Computed values

- (101) surface of α-cristobalite SiO2 with 4.9 Q³ silanols/nm², band of the torsion of OH bonded to Si (one mode per cell) at the reacting site after the step O-H* + HfCp2Cl2 → O-Hf(C5H5)2Cl* + HCl, computational cell 1.6 nm² in area: PBEsol (remark: not checked against measurements; the product may have lower forms; less sure, as it couples to atoms that were held) IR intensity per cell from the dynamic dipole normal to the surface 2.6 km/mol
- amorphous InGaZnO4 with a surface OH density of 6.9 nm⁻², band of the Al-O stretch of O bonded to Al and two Zn (one mode per cell) at the reacting site after the step O-H* + O-AlCl2* → (O)2AlCl* + HCl (earlier: AlCl3 monomer binds at O-H and loses Cl as HCl), computational cell 1.2 nm² in area: PBEsol (remark: not checked against measurements; one small patch, and a learned potential made the glass; other bonds also changed, which the equation doesn't show; the product may have lower forms) IR intensity per cell from the dynamic dipole normal to the surface 13 km/mol